{"formula": "KLiZn2O3", "sg": "P4_2/mnm", "xc": "DFT (r2SCAN)", "me* (DOS) [m_0]": 0.36, "effective density of states for electrons at T = 300 K [cm^-3]": 5.4e+18, "splitting between the lowest and second-lowest conduction bands [eV]": 1.27, "hole mass [m_0]": 3.9, "DOS effective mass m*_DOS (holes) [m_0]": 6.5, "effective density of states in the valence band at 300 K [cm^-3]": 4.1e+20}
{"formula": "Ba3MgRe2N6", "sg": "P-3m1", "xc": "hybrid DFT (HSE06)", "computed direct band gap [eV]": 2.12, "computed band-gap energy (incl. SOC) [eV]": 2.02, "computed Eg^dir (with SOC) [eV]": 2.06}
{"formula": "Sc3RuAl2", "sg": "P4/mmm", "xc": "DFT (r2SCAN)", "D(EF) [per eV per atom]": 0.32}
{"formula": "SrCaTiNbO6", "sg": "F-43m", "xc": "r2SCAN+U", "magnitude of CQ(O) [MHz]": 0.450, "highest ν_NQR(O) [MHz]": 0.134}
{"formula": "AgCrCl6", "sg": "C2/m", "xc": "hybrid DFT (HSE06)", "computed bandgap Eg for a single spin orientation [eV]": 1.16}
{"formula": "Ni2RuZnN", "sg": "P4/mmm", "xc": "DFT (r2SCAN)", "Vzz at the Ni nucleus [×10²¹ V/m²]": 6.90, "EFG asymmetry parameter η at the Ni site": 0.89, "magnitude of CQ(Ni) [MHz]": 27.0, "highest ν_NQR(Ni) [MHz]": 15.2, "Vzz at the Ru nucleus [×10²¹ V/m²]": 0.70, "EFG asymmetry parameter η at the Ru site": 0.00}
{"formula": "Au2ZrSn", "sg": "I4/mmm", "case": "119Sn Mössbauer spectrum", "xc": "DFT (r2SCAN)", "δ(Sn) relative to CaSnO3 or SnO2 [mm/s]": 2.04, "ΔEQ(Sn) [mm/s]": -2.18, "Vzz at the Sn nucleus [×10²¹ V/m²]": 26.3, "EFG asymmetry parameter η at the Sn site": 0.00}
{"formula": "Y3RhPd2InSn2", "sg": "Amm2", "xc": "DFT (r2SCAN)", "imaginary part of the dielectric constant due to interband transitions at 3 eV": 16, "imaginary part of the dielectric constant due to interband transitions at 5 eV": 7.3}
{"formula": "MnGe", "sg": "P213", "xc": "DFT (r2SCAN)", "atomic volume [Å3/atom]": 14}
{"formula": "C17H13BF2N2O", "sg": "P-1", "xc": "r2SCAN+rVV10", "atomic volume [Å3/atom]": 9}
{"formula": "La5In2Ge", "sg": "Pbam", "xc": "DFT (r2SCAN)", "volume-normalized absorption cross section of a small nanosphere in water (400–700 nm) [μm²/μm³]": 17, "volume-normalized absorption cross section of a small nanosphere in water (700–1350 nm) [μm²/μm³]": 5.1}
{"formula": "Zr4CuP", "sg": "P4/mcc", "xc": "DFT (r2SCAN)", "ρλ figure of merit along the worst transport axis [×10⁻¹⁶ Ω m²]": 22.0}
{"formula": "Rh2Pd3Pt3", "sg": "Immm", "xc": "DFT (r2SCAN)", "atomic volume [Å3/atom]": 15}
{"formula": "Rb3Np2VS6", "sg": "C2/m", "xc": "r2SCAN+rVV10", "Np-projected spin moment magnitude from a calculation with spin-orbit coupling [μB]": 3.22, "V-projected spin moment magnitude from a calculation with spin-orbit coupling [μB]": 2.39, "net spin magnetisation including spin-orbit coupling [μB per formula unit]": 9.73}
{"formula": "GdMgCuAs2", "sg": "P3m1", "xc": "r2SCAN shifted to the HSE06 gap", "long-wavelength refractive index": 3.56, "ε∞": 12.7, "real part of the complex refractive index at 589 nm": 4.64, "zero-frequency electronic birefringence Δn(0)": 0.031, "birefringence at 589 nm": 0.242, "direct absorption onset at α = 1 μm⁻¹ [eV]": 1.58}
{"formula": "NdCuIn", "sg": "P-62m", "xc": "DFT (r2SCAN)", "remark": "metallic, and in good metals electrons carry most of the heat", "B/G ratio": 2.80, "longitudinal sound velocity [km/s]": 3.72, "shear-wave speed cs [km/s]": 1.83, "average sound velocity [km/s]": 2.05, "TD [K]": 217, "κL,min [W/m-K]": 0.52}